Simulation summary

* intermetallic NiPd5 (P4/nmm, tetragonal), (001) face: DFT (r2SCAN) surface energy 1.73 J/m2
* intermetallic NiPd2Pt2 (P4/mmm, tetragonal), (105) face: DFT (r2SCAN) surface energy 1.67 J/m2
* Sr3Bi2Si3S12 (Ia-3d), (110) surface: r2SCAN+rVV10 surface energy 0.67 J/m2
* intermetallic YPd4Cu6Au2 (Immm, orthorhombic), (101) face: DFT (r2SCAN) surface energy 1.49 J/m2
* Ba2GaNbO6 (barium gallium niobium oxide) (P-3m1, trigonal), (10-10) face: DFT (r2SCAN) surface energy 1.23 J/m2
* Ac2Te3O12 (C2/c, monoclinic), (11-1) face: DFT (r2SCAN) (remark: perhaps lowered by a distortion) surface energy 0.57 J/m2
* LiCrF6 (lithium chromium fluoride) (P-1, triclinic), (01-2) face: r2SCAN+U+rVV10 surface energy 0.17 J/m2
* intermetallic Sc3WRe5 (R-3m, rhombohedral), (10-17) face: DFT (r2SCAN) surface energy 2.89 J/m2